a calculation of masses (PBEsol's bands fitted to HSE06's, with spin-orbit coupling) gives Cs2HfI6 (Fm-3m) (carriers: both) a N_v*K* for holes (HSE06) of 2.2, an assured hole Fermi surface complexity factor (HSE06) of 2.2 and a minimum vertical separation between the two highest valence bands near the VBM (HSE06) of 0.00 eV. a calculation of masses (PBEsol's bands fitted to HSE06's, with spin-orbit coupling only for holes) predicts that Ca5Sb2O2 (P4/mmm) (carriers: both) has a N_v*K* for holes (HSE06) of 1.1, an assured hole Fermi surface complexity factor (HSE06) of 1.1 and a minimum vertical separation between the two highest valence bands near the VBM (HSE06) of 0.07 eV.